crystal & case & theory & remark & result \\
\hline
pristine Ru(0001) & reaction HfCl4 → HfCl3* + Cl* at a full inhibitor layer of benzotriazole (bound by benzotriazole → C6H5N3*; 1.9 per nm²), less one molecule per cell,, 1.57 nm² cell, gas at 10 Pa & transition-state theory on rev-vdW-DF2//r2SCAN+rVV10 & not checked against measurements; with estimated vibrations & Arrhenius activation energy of the surface reaction starting from the adsorbed state at 250 °C 0.10 eV; log10 of the surface reaction rate constant relative to the adsorbed state, k in s⁻¹, T = 250 °C 12.1; log10 k_r (reverse reaction, k_r in s⁻¹) at 250 °C 12.2; log₁₀ of the forward reaction rate per surface site (s⁻¹) at 250 °C, back reaction ignored 4.1 \\
amorphous SiO2 with 4.1 OH/nm² & reaction [C4H10O2Si]H* + Ru(EtCp)2 → [C4H10O2Si]Ru(EtCp)* + EtCpH (Ru(EtCp)2 = bis(ethylcyclopentadienyl)ruthenium) at a full inhibitor layer of butyltrihydroxysilane (bound by Si(nBu)(OH)3 + H* → SiC4H11O2* + H2O; 2.8 per nm²), 1.45 nm² cell, gas at 10 Pa & transition-state theory on r2SCAN+rVV10 & not checked against measurements; one patch of a glass that a learned potential made; the slab has a lower form; with estimated vibrations & Arrhenius activation energy of the surface reaction starting from the adsorbed state at 250 °C 1.98 eV; log₁₀ of the Arrhenius prefactor for the surface reaction starting from the adsorbed state, in s⁻¹, at 250 °C 11.1; log10 of the surface reaction rate constant relative to the adsorbed state, k in s⁻¹, T = 250 °C -8.0; log10 k_r (reverse reaction, k_r in s⁻¹) at 250 °C 4.8; Arrhenius activation energy for product desorption into the gas phase at 250 °C 1.48 eV; log10(ν_des / s⁻¹) of the gaseous product at 250 °C 17.7 \\
amorphous Si3N4 with 4.3×10¹⁴ cm⁻² NH2 and 4.3×10¹⁴ cm⁻² NH & reaction N-H* + Ru(EtCp)2 → N-Ru(EtCp)* + EtCpH (Ru(EtCp)2 = bis(ethylcyclopentadienyl)ruthenium) at a full inhibitor layer of hexafluoroacetylacetone (enol) (bound by Hhfac + NH2* → C5HO2F6* + NH3; 1.7 per nm²), 1.16 nm² cell, gas at 10 Pa & transition-state theory on optB88-vdW//r2SCAN+rVV10 & not checked against measurements; its edge-sharing tetrahedra may be unusually reactive; one patch of a glass that a learned potential made; the slab has a lower form; with estimated vibrations & Arrhenius activation energy of the surface reaction starting from the adsorbed state at 250 °C 2.98 eV; log10 of the surface reaction rate constant relative to the adsorbed state, k in s⁻¹, T = 250 °C -15.8; log10 k_r (reverse reaction, k_r in s⁻¹) at 250 °C 8.8; Arrhenius activation energy for product desorption into the gas phase at 250 °C 1.34 eV; common logarithm of k_des in s⁻¹ for the volatile product at 250 °C 5.5; log10 γ (γ = reaction probability per collision) at 250 °C -29.8 \\
amorphous Al2O3 slab terminated by 7.2 F per nm² & reaction MoF6 → MoF5* + F*, 1.11 nm² cell, gas at 10 Pa & transition-state theory on r2SCAN+rVV10 & this method missed its lab check on sticking probabilities; a lower, reacted state exists; includes a rearrangement of the surface; one patch of a glass that a learned potential made; the slab has a lower form & Arrhenius activation energy of the surface reaction starting from the adsorbed state at 250 °C 0.15 eV; log₁₀ of the Arrhenius prefactor for the surface reaction starting from the adsorbed state, in s⁻¹, at 250 °C 13.6; log10 of the surface reaction rate constant relative to the adsorbed state, k in s⁻¹, T = 250 °C 12.2; log₁₀ of the forward reaction rate per surface site (s⁻¹) at 250 °C, back reaction ignored 4.2 \\